Computed values

| Compound | Case | Theory | Remark | Al 2p3/2 CLS relative to the substrate component [eV] |
|---|---|---|---|---|
| amorphous Al2O3 with 7.2 F per nm² | surface Al atom (bonded to F and 4 O, and to Cl of the adsorbate; 1.8 Å below the adsorbate-free surface's top heavy atom) beside intact adsorbed HCl, coverage 0.90 per nm² | HSE06 ΔSCF on r2SCAN+rVV10 geometries | its lab check passed, but had no case like this; one small patch, and a learned potential made the glass; the surface is metastable, as it has a lower form; a bond of the surface opens | 0.74 |